DFT results

| crystal | system | theory | remark | work function change upon coating [eV] |
|---|---|---|---|---|
| unmodified copper (100) | ordered monolayer of the alkyne C20H38 (R-C≡CH → RCC* + ½ H2, R = octadecyl), coverage 3.94 molecules nm⁻², 1 per surface cell | optB88-vdW on rev-vdW-DF2 geometries | this kind of calculation missed its lab check; such changes were mostly too negative; noisy by about 0.05 eV | -1.58 |